HSE06 run on m-HfO2, pair made of Zr incorporated on the Hf sublattice and N incorporated on the O sublattice (Zr_Hf–N_O), charge 0, spin 1/2, on the O site with 3 Hf at a mean 2.08 Å, about C1 symmetry, nucleus: Hf with 6 O at 2.04 to 2.23 Å and 1 N at 2.10 Å, 2.1 Å from the atom with the most spin (remark: this charge is never the stable one; the isotropic part lacks core polarization) finished: isotropic hyperfine coupling constant of ¹⁷⁷Hf = -24.0 MHz, axial part (A∥ − A_iso)/2 of the ¹⁷⁷Hf hyperfine tensor = -0.86 MHz
optB86b-vdW on r2SCAN geometries run on NbC (Fm-3m), Re migration by the interstitial mechanism (remark: not checked against measurements) finished: migration energy for three-dimensional diffusion = 0.75 eV, solution energy at the highest saddle point, relative to bulk Re = 10.02 eV